Calculated properties

amorphous InGaZnO4 (cooled at 270 K/ps), O atom (of a hydroxyl; neighbours In at 2.19 Å (which has 6 O), In at 2.19 Å (6 O), In at 2.42 Å (3 O); H at 0.983 Å; 0.98 Å from the defect) at interstitial H (charge -1; as a hydroxyl; nearest metals In at 2.6 Å, In at 2.7 Å, Ga at 2.8 Å, In at 2.8 Å and In at 3.0 Å) / DFT-r2SCAN (remark: not checked against measurements; a learned potential made the glass; metals trap two of the electrons, and in HSE06 such forms are almost never as stable as charge +1; includes a lasting rearrangement of the glass; without the cell's charged background, about 0.2 eV higher per unit of positive charge; with the core hole its sign may differ) / ΔE_B(O 1s, initial state) with respect to the pristine-film O average: 1.44 eV / change in the atom's initial-state O 1s binding energy on introducing the defect: 2.06 eV
amorphous In-Ga-Zn-O (In:Ga:Zn = 1:1:2), O atom (bonded to 1 In, 1 Ga and 2 Zn; 2.44 Å from the defect) at an O vacancy (charge +2; the missing O was bonded to 1 In, 1 Ga and 2 Zn; nearest metals Zn at 2.4 Å, In at 2.4 Å, Zn at 2.6 Å, Ga at 2.8 Å and Ga at 3.6 Å) / DFT-r2SCAN (remark: not checked against measurements; a learned potential made the glass; includes a lasting rearrangement of the glass; without the cell's charged background, about 0.2 eV higher per unit of positive charge; with the core hole its sign may differ) / ΔE_B(O 1s, initial state) with respect to the pristine-film O average: 0.42 eV / change in the atom's initial-state O 1s binding energy on introducing the defect: 0.68 eV
amorphous In-Ga-Zn-O (In:Ga:Zn = 4:2:3), O atom (bonded to 2 In and 2 Zn; 3.08 Å from the defect) at an O vacancy (charge +2; the missing O was bonded to 1 In, 1 Ga and 1 Zn; nearest metals Zn at 2.1 Å, Ga at 2.4 Å, In at 2.5 Å, In at 3.0 Å and Zn at 3.0 Å) / DFT-r2SCAN (remark: not checked against measurements; a learned potential made the glass; without the cell's charged background, about 0.2 eV higher per unit of positive charge; with the core hole its sign may differ) / ΔE_B(O 1s, initial state) with respect to the pristine-film O average: 0.71 eV / change in the atom's initial-state O 1s binding energy on introducing the defect: 0.35 eV
a-Ga2O3, O atom (bonded to 3 Ga; 2.92 Å from the defect) at interstitial H (charge -1; as H on metal; nearest metals Ga at 1.5 Å, Ga at 2.3 Å, Ga at 3.0 Å, Ga at 3.4 Å and Ga at 3.5 Å) / DFT-r2SCAN (remark: not checked against measurements; a learned potential made the glass; usually not the lowest form at this charge; includes a lasting rearrangement of the glass; without the cell's charged background, about 0.2 eV higher per unit of positive charge; with the core hole its sign may differ) / ΔE_B(O 1s, initial state) with respect to the pristine-film O average: -0.17 eV / change in the atom's initial-state O 1s binding energy on introducing the defect: -0.08 eV
amorphous In-Ga-Zn oxide (In:Ga:Zn = 2:1:1), O atom (bonded to 2 In and 1 Zn; 3.20 Å from the defect) at an O vacancy holding two H (charge +2; as one H on metal and a hydroxyl; the missing O was bonded to 4 In; nearest metals In at 2.0 Å, In at 2.3 Å, In at 2.4 Å, In at 2.7 Å and In at 3.6 Å) / DFT-r2SCAN (remark: not checked against measurements; a learned potential made the glass; without the cell's charged background, about 0.2 eV higher per unit of positive charge; with the core hole its sign may differ) / ΔE_B(O 1s, initial state) with respect to the pristine-film O average: -0.25 eV / change in the atom's initial-state O 1s binding energy on introducing the defect: 0.02 eV
a-In2O3, O atom (neighbours In at 2.01 Å (which has 5 O), In at 2.06 Å (5 O), In at 2.12 Å (6 O); 2.94 Å from the defect) at an O vacancy (charge +2; the missing O was bonded to 4 In; nearest metals In at 2.5 Å, In at 2.6 Å, In at 2.6 Å, In at 2.8 Å and In at 3.3 Å) / DFT-r2SCAN (remark: not checked against measurements; a learned potential made the glass; without the cell's charged background, about 0.2 eV higher per unit of positive charge; with the core hole its sign may differ) / ΔE_B(O 1s, initial state) with respect to the pristine-film O average: -0.04 eV / change in the atom's initial-state O 1s binding energy on introducing the defect: 0.45 eV
amorphous In-Zn mixed oxide with a molar In-to-Zn ratio of 1:3, O atom (bonded to 4 Zn; 2.41 Å from the defect) at interstitial H (charge -1; as H on metal; nearest metals Zn at 1.7 Å, In at 1.9 Å, Zn at 2.6 Å, Zn at 2.8 Å and Zn at 3.2 Å) / DFT-r2SCAN (remark: not checked against measurements; a learned potential made the glass; usually not the lowest form at this charge; without the cell's charged background, about 0.2 eV higher per unit of positive charge; with the core hole its sign may differ) / ΔE_B(O 1s, initial state) with respect to the pristine-film O average: -0.07 eV / change in the atom's initial-state O 1s binding energy on introducing the defect: -0.30 eV
amorphous In-Ga-Zn-O (In:Ga:Zn = 5:1:6), O atom (bonded to 1 In and 3 Zn; 2.94 Å from the defect) at an O vacancy holding one H (charge -1; as H on metal; the missing O was bonded to 2 In and 2 Zn; nearest metals Zn at 1.8 Å, In at 2.0 Å, Zn at 2.3 Å, In at 2.7 Å and In at 3.7 Å) / DFT-r2SCAN (remark: not checked against measurements; a learned potential made the glass; it may ionize in a larger cell; metals trap two of the electrons, and in HSE06 such forms are almost never as stable as charge +1; without the cell's charged background, about 0.2 eV higher per unit of positive charge; with the core hole its sign may differ) / ΔE_B(O 1s, initial state) with respect to the pristine-film O average: -0.34 eV / change in the atom's initial-state O 1s binding energy on introducing the defect: -0.47 eV